DFT results

TaF5 adsorbed on Al-terminated Al3Ta(110) precovered with 5.0 C2H5 per nm², 1.4 nm² cell / r2SCAN+rVV10//rev-vdW-DF2 (remark: a rough estimate, and no saddle; the path's top lies elsewhere) / energy to press the molecule through the layer, relative to the gas: 0.35 eV
H₂ adsorbed on a (111) iridium surface already carrying 3.1 acetylacetonate groups per square nanometer, 1.61 nm² cell, acac: acetylacetonate / RPBE//rev-vdW-DF2 (remark: the layer has a lower arrangement that the search missed; the search may have missed a lower arrangement of the layer; a rough estimate, and no saddle) / energy to press the molecule through the layer, relative to the gas: 0.43 eV
Ru(CO)₄ adsorbate on the Al termination of RuAl(100) with an existing CO adlayer (7.4 CO nm⁻²), 1.07 nm² of surface per periodic cell / RPBE//rev-vdW-DF2 (remark: a rough estimate, and no saddle) / energy to press the molecule through the layer, relative to the gas: 0.91 eV
TiCl₄ adsorbate on the Al termination of Al₃Ti(110) with an existing CH₃ adlayer (7.1 CH₃ nm⁻²), 1.4 nm² of surface per periodic cell / r2SCAN+rVV10//rev-vdW-DF2 (remark: the layer has a lower arrangement that the search missed; the layer is metastable; a rough estimate, and no saddle) / energy to press the molecule through the layer, relative to the gas: 0.44 eV